orthorhombic titanium platinum nickel germanide Ti₃Pt₂NiGe₃ [Imm2]
functional: HSE06
calculated band gap: 1.07 eV

ScNi6Ge4 [P-6m2]
functional: PBEsol
density of states within about 0.4 eV of the Fermi level: 0.510 states/eV per atom

monoclinic tin cadmium telluride Sn₅CdTe₆ [C2/m]
functional: r2SCAN
mean distance from Te to its 6 nearest neighbours: 3.162 Å

Bi2Te3-type In₂Te₃, Au incorporated on the In sublattice (Au_In), Au doping level: 7.14%
functional: HSE06+D3(BJ)
density of states within about 0.4 eV of the Fermi level: 0.276 states/eV per atom